Cs2NaGaF6 (R-3m): theory against experiment

Lattice constant a: experiment: 6.22 Å (12L elpasolite, Cs2NaCrF6 type) | calculated: DFT-HSE06 6.287 Å; DFT-r2SCAN 6.227 Å
Lattice constant c: experiment: 30.19 Å (12L elpasolite, Cs2NaCrF6 type) | calculated: DFT-r2SCAN 30.17 Å; DFT-HSE06 30.51 Å